Calculated properties

CaAgZnGa2 (space group I-4m2) | r2SCAN | electron occupation of the 4p subshell per gallium atom 3.0 | normalized first moment of the occupied Ga 4p projected density of states about EF -2.53 eV